Simulation summary

Task: estimate the r2SCAN+D3(BJ) result for K4Se5S (space group Cm) (remark: doubtful).
Answer: mean electronic relative permittivity 5.105 and long-wavelength refractive index (mean over directions) 2.260

Q: What does LDA give for CsKH2F4 (space group I422, tetragonal)?
A: The mean electronic relative permittivity is 2.139, the long-wavelength refractive index (mean over directions) is 1.463 and the birefringence (extraordinary less ordinary index) is -0.009.

Q: What does LDA give for lithium tantalate (LiTaO3) (space group P4/mbm, tetragonal)?
A: The mean electronic relative permittivity is 5.505.
Experiment gives LiTaO3 (R3c) an electronic permittivity of 4.75 (single crystal, at 500 nm, along c, square of index near 500 nm, not long-wavelength limit).

Q: What does GGA-PBEsol give for Cs2ClBr (space group R-3m, rhombohedral)?
A: The mean electronic relative permittivity is 2.470.

Task: estimate the GGA-PBEsol result for Cd2HgZnS4 (space group Amm2, orthorhombic) (remark: doubtful).
Answer: mean electronic relative permittivity 7.864 and long-wavelength refractive index (mean over directions) 2.804

Task: estimate the GGA-PBEsol result for RbNaLi2O2 (space group Pmn21, orthorhombic).
Answer: mean electronic relative permittivity 3.129 and long-wavelength refractive index (mean over directions) 1.769

Q: What does GGA-PBEsol give for Mg4AsBrCl4 (space group Amm2, orthorhombic)?
A: The mean electronic relative permittivity is 3.645 and the long-wavelength refractive index (mean over directions) is 1.909.

Q: What does GGA-PBE give for ScSi2TaO8 (space group I-4m2)?
A: The mean electronic relative permittivity is 4.371.